formula  symmetry  system  method  result
Nb7Ru  Im-3m  +4.5% uniaxial strain along [001]  GFN1-xTB (tight binding)  mean atomic volume 18.3 Å^3/atom
Ba2TiO3H  Immm  -  BEEF-vdW  theoretical band gap 0.00 eV